Calculated properties

Q: What does HSE06 on r2SCAN geometries give for an In atom (bonded to 6 O; 3.83 Å from the defect) at interstitial H (charge +1; as a hydroxyl; nearest metals Ga at 2.5 Å, Ga at 2.6 Å, Zn at 2.6 Å, In at 2.7 Å and Ga at 2.9 Å) in low-density non-crystalline InGaZnO4 (mass density 5.24 g/cm³) (remark: such values missed their lab check, which had only other elements; a learned potential made the glass)?
A: The ¹¹⁵In NMR quadrupolar coupling parameter C_Q is 259 MHz.

Task: estimate the HSE06 on r2SCAN geometries result for an In atom (with a share of the trapped electrons; neighbours O at 2.07, 2.13 and 2.32 Å; nearest metal In at 2.99 Å; 2.37 Å from the defect) at an O vacancy holding one H (charge -1; as H on metal; the missing O was bonded to 3 In; nearest metals In at 2.1 Å, In at 2.4 Å, In at 2.5 Å, In at 3.2 Å and In at 3.6 Å) in In2O3 with an amorphous structure (remark: such values missed their lab check, which had only other elements; a learned potential made the glass; it may ionize in a larger cell; metals trap two of the electrons, and in HSE06 such forms are almost never as stable as charge +1; includes a lasting rearrangement of the glass).
Answer: ¹¹⁵In NMR quadrupolar coupling parameter C_Q -405 MHz and electric-field-gradient (EFG) asymmetry η 0.61

Task: estimate the HSE06 on r2SCAN geometries result for an In atom (with a share of the trapped electrons; neighbours O at 2.10, 2.14, 2.25 and 2.41 Å; nearest metal Ga at 2.60 Å; 4.86 Å from the defect) at interstitial H (charge -1; as a hydroxyl; nearest metals Ga at 2.5 Å, In at 2.5 Å, Ga at 2.6 Å, Ga at 3.0 Å and Ga at 3.0 Å) in amorphous In-Ga-Zn oxide (In:Ga:Zn = 2:3:1) (remark: such values missed their lab check, which had only other elements; a learned potential made the glass; it may ionize in a larger cell; metals trap two of the electrons, and in HSE06 such forms are almost never as stable as charge +1).
Answer: ¹¹⁵In NMR quadrupolar coupling parameter C_Q -348 MHz and electric-field-gradient (EFG) asymmetry η 0.06

Task: estimate the r2SCAN result for an In atom (with a share of the trapped electrons; neighbours O at 2.08, 2.16, 2.30 and 2.34 Å; nearest metal Ga at 3.25 Å; 1.74 Å from the defect) at an O vacancy (charge 0; the missing O was bonded to 4 In; nearest metals In at 1.7 Å, In at 2.3 Å, In at 2.6 Å, In at 2.7 Å and Ga at 3.4 Å) in a-InGaZnO (In:Ga:Zn = 10:1:1) (remark: such values missed their lab check, which had only other elements; a learned potential made the glass; it may ionize in a larger cell; the sign means little, as η is near 1).
Answer: ¹¹⁵In NMR quadrupolar coupling parameter C_Q -192 MHz and electric-field-gradient (EFG) asymmetry η 0.89

Q: What does HSE06 on r2SCAN geometries give for an In atom (bonded to 5 O; to 6 O without the defect; 2.06 Å from the defect) at an O vacancy (charge +2; the missing O was bonded to 2 In, 1 Ga and 1 Zn; nearest metals In at 2.1 Å, In at 2.3 Å, Ga at 2.4 Å, Zn at 2.9 Å and Ga at 3.3 Å) in a-InGaZnO (In:Ga:Zn = 3:1:2) (remark: such values missed their lab check, which had only other elements; a learned potential made the glass; includes a lasting rearrangement of the glass)?
A: The ¹¹⁵In NMR quadrupolar coupling parameter C_Q is 238 MHz.

Q: What does r2SCAN give for an In atom (with a share of the trapped electrons; neighbours O at 2.12, 2.14, 2.20 and 2.63 Å; nearest metal In at 2.69 Å; 2.9 Å from the defect) at interstitial H (charge -1; as a hydroxyl; nearest metals In at 2.4 Å, In at 2.4 Å, In at 2.5 Å, In at 2.9 Å and Ga at 3.0 Å) in a-InGaZnO (In:Ga:Zn = 4:1:1) (remark: such values missed their lab check, which had only other elements; a learned potential made the glass; metals trap two of the electrons, and in HSE06 such forms are almost never as stable as charge +1; includes a lasting rearrangement of the glass)?
A: The ¹¹⁵In NMR quadrupolar coupling parameter C_Q is -330 MHz and the electric-field-gradient (EFG) asymmetry η is 0.71.

Task: estimate the LAK on r2SCAN geometries result for an In atom (bonded to 5 O; 3.99 Å from the defect) at an O vacancy holding one H (charge +1; as H on metal; the missing O was bonded to 2 In, 1 Ga and 1 Zn; nearest metals In at 2.0 Å, In at 2.2 Å, Zn at 2.5 Å, Ga at 2.8 Å and Zn at 3.6 Å) in a-InGaZnO (In:Ga:Zn = 5:1:3) (remark: such values missed their lab check, which had only other elements; a learned potential made the glass; the structure isn't a minimum in HSE06).
Answer: ¹¹⁵In NMR quadrupolar coupling parameter C_Q -137 MHz

Task: estimate the HSE06 on r2SCAN geometries result for an In atom (bonded to 5 O; 2.71 Å from the defect) at interstitial H (charge -1; as H on metal; nearest metals In at 1.9 Å, In at 2.3 Å, In at 2.7 Å, In at 3.2 Å and Ga at 3.4 Å) in a-InGaO (In:Ga = 1:1) (remark: such values missed their lab check, which had only other elements; a learned potential made the glass; usually not the lowest form at this charge).
Answer: ¹¹⁵In NMR quadrupolar coupling parameter C_Q 247 MHz

Task: estimate the r2SCAN with semicore states result for an In atom (bonded to 5 O at 2.10 to 2.28 Å) in a-InZnO (In:Zn = 2:1) (pristine structure from quench run 1) (remark: such values missed their lab check, which had only other elements; a learned potential made the glass).
Answer: ¹¹⁵In NMR quadrupolar coupling parameter C_Q 325 MHz

Task: estimate the r2SCAN result for an In atom (bonded to 4 O; to 5 O without the defect; 2.63 Å from the defect) at an O vacancy holding one H (charge +1; as H on metal; the missing O was bonded to 3 In and 1 Zn; nearest metals Zn at 1.9 Å, In at 2.2 Å, In at 2.3 Å, In at 2.7 Å and Zn at 3.6 Å) in amorphous In-Ga-Zn oxide (In:Ga:Zn = 1:1:2) (remark: such values missed their lab check, which had only other elements; a learned potential made the glass; includes a lasting rearrangement of the glass).
Answer: ¹¹⁵In NMR quadrupolar coupling parameter C_Q -354 MHz and electric-field-gradient (EFG) asymmetry η 0.77

Q: What does LAK on r2SCAN geometries give for an In atom (bonded to 5 O; to 6 O without the defect; 2.24 Å from the defect) at an O vacancy (charge 0; the missing O was bonded to 4 In; nearest metals In at 1.9 Å, In at 2.1 Å, In at 2.2 Å, In at 2.4 Å and Zn at 3.5 Å) in a-InZnO (In:Zn = 1:1) (remark: such values missed their lab check, which had only other elements; a learned potential made the glass; it may ionize in a larger cell)?
A: The ¹¹⁵In NMR quadrupolar coupling parameter C_Q is -196 MHz.

Q: What does LAK on r2SCAN geometries give for an In atom (bonded to 4 O and 1 H; to 5 O without the defect; 1.83 Å from the defect) at an O vacancy holding two H (charge 0; as two H on metals; the missing O was bonded to 1 In, 1 Ga and 1 Zn; nearest metals Ga at 2.2 Å, Zn at 2.2 Å, In at 2.3 Å, Zn at 3.3 Å and Zn at 3.5 Å) in amorphous In-Ga-Zn oxide (In:Ga:Zn = 1:3:6) (remark: such values missed their lab check, which had only other elements; a learned potential made the glass)?
A: The ¹¹⁵In NMR quadrupolar coupling parameter C_Q is 223 MHz.

Q: What does HSE06 on r2SCAN geometries give for an In atom (bonded to 6 O; 3.87 Å from the defect) at interstitial H (charge -1; as H on metal; nearest metals In at 1.8 Å, In at 1.9 Å, Ga at 3.1 Å, In at 3.2 Å and In at 3.4 Å) in a-InGaO (In:Ga = 3:1) (remark: such values missed their lab check, which had only other elements; a learned potential made the glass; usually not the lowest form at this charge; includes a lasting rearrangement of the glass)?
A: The ¹¹⁵In NMR quadrupolar coupling parameter C_Q is -103 MHz.

Q: What does r2SCAN give for an In atom (bonded to 5 O; 3.49 Å from the defect) at an O vacancy holding one H (charge -1; as H on metal; the missing O was bonded to 1 In and 3 Zn; nearest metals Zn at 1.5 Å, Zn at 2.0 Å, Zn at 2.1 Å, In at 2.1 Å and In at 3.5 Å) in a-InZnO (In:Zn = 1:3) (remark: such values missed their lab check, which had only other elements; a learned potential made the glass; it may ionize in a larger cell; metals trap two of the electrons, and in HSE06 such forms are almost never as stable as charge +1)?
A: The ¹¹⁵In NMR quadrupolar coupling parameter C_Q is -162 MHz and the electric-field-gradient (EFG) asymmetry η is 0.52.

Q: What does HSE06 on r2SCAN geometries give for an In atom (bonded to 5 O at 2.08 to 2.21 Å) in amorphous In-Ga-Zn oxide (In:Ga:Zn = 4:2:3) (defect-free, quenched sample 2) (remark: such values missed their lab check, which had only other elements; a learned potential made the glass)?
A: The ¹¹⁵In NMR quadrupolar coupling parameter C_Q is 310 MHz.

Task: estimate the r2SCAN result for an In atom (bonded to 6 O at 2.14 to 2.26 Å) (the lower in coupling of 2 such) in a-InGaZnO (In:Ga:Zn = 2:1:1) (pristine structure from quench run 3) (remark: such values missed their lab check, which had only other elements; a learned potential made the glass).
Answer: ¹¹⁵In NMR quadrupolar coupling parameter C_Q -131 MHz and electric-field-gradient (EFG) asymmetry η 0.88